Computed values

crystal; symmetry; functional; mean distance from Rb to its 5 nearest neighbours [Å]
orthorhombic ordered Rb0.75K0.25BrF; Amm2, orthorhombic; r2SCAN meta-GGA; 2.825